Formula, Space group, Functional, Isotropic aggregate VS [km/s], Debye temperature ΘD from the average sound velocity [K]
intermetallic LaPt2Au2, "Immm, No. 71", DFT-r2SCAN, 1.076, 133.2
BaSrNiPtPb6, "Amm2, No. 38", DFT-r2SCAN, 1.197, 131.4
Cu3AlGa2Te6, P31m, PET-OMat-S (machine-learned potential), 1.836, 200.7
Li2ScSbS4, "P2/m, No. 10", DFT-PBEsol, 3.153, 392.9
Mn4Ru4Rh4Si3Ge, "P-43m, No. 215", PET-OMat-S (machine-learned potential), 3.197, 449.1
ordered Ta0.5Nb0.5Mo5, "C2/m, No. 12", PET-MAD-S 1.6 (machine-learned potential), 2.901, 381.4
intermetallic NbSnPb, "Cc, No. 9", PET-MAD-S 1.6 (machine-learned potential), 2.144, 248.5
strontium magnesium bismuth phosphide (Sr4Mg2BiP3), "Cm, No. 8", DFT-r2SCAN, 2.611, 280.0
Ag4In4TeSe7, "P1, No. 1", MACE-MPA-0 (machine-learned potential), 1.390, 150.0
intermetallic TaMo7W, "Imm2, No. 44", SevenNet-0 (machine-learned potential), 1.605, 214.8
intermetallic MnCo2Ga3, "P4/mmm, No. 123", DFT-r2SCAN, 2.828, 407.1
strontium calcium nickel sulfide (Sr5Ca3Ni2S12), "R32, No. 155", PET-OMat-S (machine-learned potential), 2.364, 275.3
MgZn2S2Te, "Imm2, No. 44", DFT-PBEsol, 2.309, 270.7
HfZr3Ni4Ga2Sb2, "C2, No. 5", SevenNet-l3i5 (machine-learned potential), 2.131, 269.8
Mg2Zn4Se4STe, "Cm, No. 8", MACE-MPA-0 (machine-learned potential), 2.192, 248.8
hafnium titanium nickel silicide (HfTi3Ni4Si4), "P-43m, No. 215", MACE-MPA-0 (machine-learned potential), 3.448, 466.0